Simulation summary

Q: What does r2SCAN give for Cl-doped amorphous In-Ga-O (one Cl_O, In:Ga = 1:5) (at an O site originally bonded to Ga at 1.85 Å, Ga at 1.86 Å, In at 2.18 Å) (remark: a learned potential made the glass; not checked against measurements; one site in one model)?
A: The Fermi level, counted upwards from the conduction band minimum, at which the ion takes two electrons and parts into a neutral O vacancy and a distant ion (charge +1) is 0.46 eV.

Task: estimate the PBEsol on HSE06 geometries result for Ge incorporated on the Y sublattice complexed with Al incorporated on the Y sublattice in C-type O3Y2 (charge 0, spin 1/2, on the Y site with 6 O at a mean 2.28 Å and the Y site with 6 O at a mean 2.28 Å, about C1 symmetry, nucleus: Y with 6 O at 2.25 to 2.37 Å, 3.79 Å from the atom with the most spin) (remark: this charge is never the stable one).
Answer: Voronoi spin population of the atom 0.009 electrons

Task: estimate the r2SCAN on r2SCAN+rVV10 geometries result for a C atom (in a molecule with no bond to the surface; bonded to 3 H and Si; one of 2 alike) of intact adsorbed SiMe2(NMe2)2 on hydroxyl-terminated α-Al2O3(0001) at a bridging OH coverage of 15.3 nm⁻² (coverage 0.73 per nm²).
Answer: Bader effective charge of carbon in the ground state -0.78 e, Bader charge of C with the core hole (hole charge included) -1.44 e, extra electrons in the adsorbate's Bader volumes with the core hole relative to the ground state (overestimate of charge transfer) 0.07 and range of initial-state C 1s core-level shifts among like atoms (max − min) 0.11 eV

Task: estimate the r2SCAN result for an In atom (bonded to 5 O at 2.05 to 2.23 Å) in amorphous oxide with a metal composition of In:Ga:Zn = 4:1:1 (defect-free, quenched sample 7) (remark: such values missed their lab check, which had only other elements; a learned potential made the glass).
Answer: ¹¹⁵In quadrupolar coupling constant C_Q 298 MHz and quadrupole asymmetry parameter η 0.22

Task: estimate the r2SCAN result for an O atom (bonded to 1 In and 3 Zn; 2.95 Å from the defect) at an O vacancy (charge +2; the missing O was bonded to 2 In and 2 Zn; nearest metals In at 2.2 Å, Zn at 2.2 Å, In at 2.4 Å, Zn at 2.5 Å and Zn at 3.2 Å) in amorphous In-Zn-O with In:Zn = 1:5 (remark: not checked against measurements; a learned potential made the glass; the structure isn't a minimum in HSE06; without the cell's charged background, about 0.2 eV higher per unit of positive charge; with the core hole its sign may differ).
Answer: initial-state oxygen 1s core-electron binding energy minus its mean value in the film without defects 0.62 eV and initial-state O 1s core-level binding energy shift relative to the same atom in the defect-free structure 0.33 eV

Q: What does ωB97M-V with measured sublimation enthalpies give for the tungsten film growth reaction W(CO)6(g) + 6 NH3(g) → W(s) + 6 HCN(g) + 6 H2O(g) (remark: this method missed its lab check)?
A: The 298 K reaction enthalpy is 5.70 eV.

Task: estimate the r2SCAN result for Hf diffusion via vacancies in AlSc (Pm-3m) (on Sc's site, paired with a vacancy of Sc).
Answer: Bader atomic charge of hafnium in the transition-state configuration 0.65 e, Hf magnetic moment at the saddle point 0 μB, V_rel (saddle point) -2.6 Å³ and minimum Hf-Al distance at the transition state 2.71 angstrom

Q: What does ωB97M-V/SMD//B3LYP-D4 with 12 explicit outer waters and a learned potential's vibrations give for the aqueous conversion of [Sr(C3H3O4)(H2O)6]⁺ (square antiprismatic, singlet, ligand bound by 2 carboxyl O, protonated at carboxyl O) to [Sr(C3H3O4)(H2O)7]⁺ (square antiprismatic, singlet, ligand bound by 1 carboxyl O, protonated at carboxyl O) (balanced by liquid water; ligand, in any protonation state: malonate) (remark: not checked against measurements; unsure by about 10 kJ/mol)?
A: The Gibbs energy change under standard-state conditions at 25 °C is 14.0 kJ/mol.

Task: estimate the r2SCAN-D4//ωB97X-D3(BJ) result for gaseous AlH(AsH3) (name: (arsine)hydridoaluminium) (remark: not checked against measurements; the neutral has a lower form; this method's vertical and adiabatic electronic energies are in an impossible order, so at least one is poor).
Answer: AEA with rearrangement upon electron attachment 2.46 eV

Q: What does harmonic transition-state theory on RPBE//rev-vdW-DF2 give for the surface reaction MoI4* → MoI3* + I* on silicon-terminated tetragonal MoSi2(112) precovered with 4.0 N(CH3)2/nm² (1.24 nm² cell) (remark: the saddle has no imaginary mode on a rigid slab; the layer rearranges into a higher form than its reference, and a lower one may exist; may be too fast, as any rise to the separated fragments isn't counted)?
A: The log10 of the unblocked reaction probability per gas-surface encounter at 300 °C (no blocking by the layer) is -25.6.

Task: estimate the PBE0-D3(BJ)//ωB97X-D3(BJ) result for the gas-phase protolysis Ta(CH3)Cl4 + HCl → TaCl5 + CH4 (remark: the same calculation in ωB97M-V missed its lab check on activation energies).
Answer: activation enthalpy ΔH‡ at 298 K for the singlet pathway from isolated reactants 18.1 kJ/mol

Q: What does ωB97X-D3(BJ) give for the gas-phase reaction Rh[MeC(NMe)2](CO)2 + Br → Rh(CH3NC(CH3)NCH2)(CO)2 + HBr (Me-amd: N,N'-dimethylacetamidinate)?
A: The bond length r(C–H) (reactant 1, reacting bond) is 1.10 angstrom, the C-H Mayer BO (reacting bond, reactant 1) is 0.96, the q(Rh) (Hirshfeld, reactant 1) is 0.22 e and the Hirshfeld (stockholder) charge on the carbon atom at the site of reaction in the first reactant is -0.07 e.